rev-vdW-DF2 gives P-P bond scission in adsorbed P2 to give 2 P* on Ir(111) a P-P distance in the transition state (breaking bond) of 2.37 Å, a magnitude of the transition state's imaginary frequency (rigid slab) of 80 cm-1, a net Bader charge on the adsorbate in the transition state of 0.38 e and a zero-point correction to the forward barrier of -0.01 eV. rev-vdW-DF2 predicts that the surface reaction P2(ads) → 2 P(ads) on Si-terminated WSi<sub>2</sub>(112) (tetragonal phase) (remark: the surface itself rearranges) has a P-P distance in the transition state (breaking bond) of 2.77 Å, a magnitude of the transition state's imaginary frequency (rigid slab) of 132 cm-1, a net Bader charge on the adsorbate in the transition state of -1.59 e and a zero-point correction to the forward barrier of -0.02 eV. rev-vdW-DF2 predicts that the reaction P2* → 2 P* on Ni-terminated δ-Ni2Si(100) (axes b < a < c) (remark: the saddle has no imaginary mode on a rigid slab; the barrier may be too low, as DFT didn't follow the whole path) has a P-P distance in the transition state (breaking bond) of 2.65 Å, a net Bader charge on the adsorbate in the transition state of -0.58 e and a zero-point correction to the forward barrier of -0.02 eV. rev-vdW-DF2 predicts that P2* -> 2 P* on Si-terminated Mo<sub>3</sub>Si(110) has a P-P distance in the transition state (breaking bond) of 3.70 Å, a magnitude of the transition state's imaginary frequency (rigid slab) of 103 cm-1, a net Bader charge on the adsorbate in the transition state of -1.39 e and a zero-point correction to the forward barrier of -0.01 eV.